{"formula": "VMn2", "sg": "P-3m1", "xc": "r2SCAN", "magnetic moment [μB per atom]": 0.31}
{"formula": "orthorhombic Fe6Ca5O14", "sg": "Cmc21", "xc": "r2SCAN", "magnetic moment [μB per atom]": 0.00}
{"formula": "orthorhombic Co5W3B2", "sg": "Cmmm", "xc": "r2SCAN", "remark": "the magnetic order is undecided", "magnetic moment [μB per atom]": 0.00}
{"formula": "monoclinic IrGd2O5", "sg": "C2/m", "xc": "r2SCAN", "remark": "the magnetic order is undecided", "magnetic moment [μB per atom]": 0.00}
{"formula": "W3MnSi8", "sg": "P4/mmm", "xc": "r2SCAN", "remark": "the magnetic order is undecided", "magnetic moment [μB per atom]": 0.08}
{"formula": "rhombohedral SnZn3Rh4", "sg": "R-3m", "xc": "r2SCAN", "magnetic moment [μB per atom]": 0.00}
{"formula": "monoclinic SrTl2As2O7", "sg": "C2", "xc": "r2SCAN", "magnetic moment [μB per atom]": 0.00}
{"formula": "monoclinic RuTi4Ge", "sg": "C2/m", "xc": "r2SCAN", "remark": "the magnetic order is undecided", "magnetic moment [μB per atom]": 0.09}
{"formula": "monoclinic FeCaLiN2", "sg": "P21/c", "xc": "r2SCAN", "magnetic moment [μB per atom]": 0.00}
{"formula": "orthorhombic Fe3Y2Si4", "sg": "Cmcm", "xc": "r2SCAN", "remark": "the magnetic order is undecided", "magnetic moment [μB per atom]": 0.00}
{"formula": "B2SF4", "sg": "C2", "xc": "r2SCAN+rVV10", "magnetic moment [μB per atom]": 0.00}
{"formula": "hexagonal CuLu3O5", "sg": "P-6m2", "xc": "r2SCAN", "magnetic moment [μB per atom]": 0.00}
{"formula": "orthorhombic Au2PtHfSr", "sg": "Cmcm", "xc": "r2SCAN", "magnetic moment [μB per atom]": 0.00}
{"formula": "orthorhombic NbPdAgO4", "sg": "Ama2", "xc": "r2SCAN", "magnetic moment [μB per atom]": 0.00}
{"formula": "monoclinic FeCoNiCuO4", "sg": "Cm", "xc": "r2SCAN+U", "magnetic moment [μB per atom]": 0.00}
{"formula": "Li4Mn3Cr(PO4)4", "sg": "Pm", "xc": "HSE06", "remark": "the magnetic order is undecided", "magnetic moment [μB per atom]": 0.04}
{"formula": "hexagonal aluminium phosphate", "sg": "P-6", "xc": "r2SCAN", "magnetic moment [μB per atom]": 0.00}
{"formula": "rhombohedral W10Ta5Hf4", "sg": "R3m", "xc": "r2SCAN", "magnetic moment [μB per atom]": 0.00}
{"formula": "orthorhombic YLi", "sg": "Cmcm", "xc": "r2SCAN", "remark": "the magnetic order is undecided", "magnetic moment [μB per atom]": 0.34}
{"formula": "orthorhombic PdSiSe3", "sg": "Cmmm", "xc": "r2SCAN+rVV10", "magnetic moment [μB per atom]": 0.00}
{"formula": "monoclinic Ti3CrLi2N6", "sg": "Pm", "xc": "r2SCAN", "magnetic moment [μB per atom]": 0.00}
{"formula": "trigonal LuSiBr6", "sg": "P-31m", "xc": "r2SCAN+rVV10", "magnetic moment [μB per atom]": 0.00}
{"formula": "trigonal Ga5Ca4As", "sg": "P-3m1", "xc": "r2SCAN", "magnetic moment [μB per atom]": 0.00}
{"formula": "tetragonal Cr8Ga3CuSe16", "sg": "P-4m2", "xc": "r2SCAN", "magnetic moment [μB per atom]": 0.91}